{"compound": "orthorhombic Sc5Sb4Se(001)", "space_group": "Immm", "system": "10.1-Å-thick slab", "method": "DFT-r2SCAN", "average nearest-neighbor distance [Å]": 2.858, "film thickness measured between the outermost atomic centers [Å]": 8.478, "minimum distance between any two atoms [Å]": 2.786}
{"compound": "monoclinic RhTeCl", "space_group": "C2/m", "system": "ultrathin sheet, 1L", "method": "r2SCAN+D3(BJ)", "average nearest-neighbor distance [Å]": 2.525, "thickness d from the bottommost to the topmost atom [Å]": 2.762, "unit cell dimension a [Å]": 3.655, "b [Å]": 6.598}
{"compound": "rhombohedral PdNi6(11-20)", "space_group": "R-3m", "system": "3.8-Å-thick slab", "method": "DFT-PBEsol", "average nearest-neighbor distance [Å]": 2.339, "film thickness measured between the outermost atomic centers [Å]": 2.823, "minimum distance between any two atoms [Å]": 2.234}
{"compound": "monoclinic NbWSnS6", "space_group": "Cm", "system": "ultrathin sheet, 1L", "method": "r2SCAN+D3(BJ)", "average nearest-neighbor distance [Å]": 2.460, "thickness d from the bottommost to the topmost atom [Å]": 3.190, "unit cell dimension a [Å]": 3.357, "b [Å]": 17.68}